Simulation summary

| crystal | space group | case | functional | volume [Å³ per atom] |
|---|---|---|---|---|
| CuGdAs2 | P4/nmm | - | PBE | 19.3 |
| SnGeSi2O8 | P3m1 | - | rigid-ion Morse (force field) | 20.6 |
| SnAg2Au | Pmm2 | - | PET-OMAD-S (machine-learned potential) | 18.8 |
| ZnCd3Te4 | P-43m | - | PBE | 34.5 |
| MnHg2As2O9 | I4cm | - | PBE+U | 16.3 |
| MgZnO2 | Pmn21 | +1.6% biaxial strain in the (001) plane | PET-MAD-S 1.6 (machine-learned potential) | 12.0 |
| Ga10Co2ScY | Pmmm | - | PET-OMat-S (machine-learned potential) | 16.9 |
| Ge2Ga2Te5 | P-3m1 | biaxially strained by -1.2% in the (0001) plane | rVV10 | 28.2 |